{"compound": "Al2S4V", "space_group": "P-3m1", "method": "r²SCAN+rVV10", "largest local moment [μB]": 2.28, "μ0M [T]": 0.00, "energy change from FM to the most stable non-FM ordering [meV per magnetic atom]": -112}